Ni8In (space group I4/mmm), spins alternating (001) planes
functional: r²SCAN
remark: doubtful: differences from other cells or methods may come from unequal k-meshes, smearings or other settings
a-axis lattice constant: 7.571 angstrom
lattice constant c: 3.577 angstrom